ferroelectric LiNbO₃, phosphorus dopant on a niobium site / DFT-HSE06 / (2+/4+) transition level above the valence band 1.50 eV / (2+/4+) transition level below the conduction band 3.63 eV / (0/2+) transition level above the valence band 1.90 eV / (0/2+) transition level below the conduction band 3.22 eV
Ba2LaTaO6 (P21/c), K on Ba's site / DD-RSH-CAM / (−/+) transition level above the valence band 1.78 eV / (−/+) transition level below the conduction band 4.54 eV
ZnSe2O5 (Pbcn), interstitial H / r2SCAN with HSE06 band edges / (−/+) transition level above the valence band 2.68 eV / (−/+) transition level below the conduction band 1.72 eV
2H-MoTe2 (P63/mmc), F on Te's site / DD-RSH-CAM / (0/+) donor level above the valence band 0.41 eV / (0/+) donor level below the conduction band 0.74 eV